{"compound": "Mg3Hf/a-HfO2 interface", "method": "r²SCAN", "remark": "a learned potential made the glass; this method failed a lab check: effective work function on HfO₂", "effective work function [eV]": 3.31}
{"compound": "RhTi on amorphous ZrO2", "method": "r²SCAN", "remark": "a learned potential made the glass; this method failed a lab check: effective work function on HfO₂", "effective work function [eV]": 4.01}
{"compound": "NiTa/a-Al2O3 interface", "method": "r²SCAN", "remark": "a learned potential made the glass; this method failed a lab check: effective work function on HfO₂", "effective work function [eV]": 3.98}
{"compound": "Au3Sr/a-HfO2 interface", "method": "r²SCAN", "remark": "a learned potential made the glass; this method failed a lab check: effective work function on HfO₂", "effective work function [eV]": 3.53}